With PBE+D3(BJ), we obtain for hexagonal tungsten molybdenum sulfide WMoS$_{4}$ (#187) (+2% biaxial strain in the (0001) plane, other dimensions held) a lowest optical phonon at the zone centre (negative if imaginary) of 30.60 cm⁻¹, a mean electronic relative permittivity of 12.33 and a long-wavelength refractive index (mean over directions) of 3.512.
With PET-OMat-S (machine-learned potential), we obtain for ScAlP2 (P3m1) a lowest optical phonon at the zone centre (negative if imaginary) of 68.73 cm⁻¹.
With MACE-MPA-0 (machine-learned potential), we obtain for orthorhombic Be-Zn compound BeZn$_{2}$ (#38) a lowest optical phonon at the zone centre (negative if imaginary) of 66.40 cm⁻¹.
With PET-OMat-S (machine-learned potential), we obtain for VPtSi (F-43m) (on the lattice of VCoSi) a lowest optical phonon at the zone centre (negative if imaginary) of 352.5 cm⁻¹.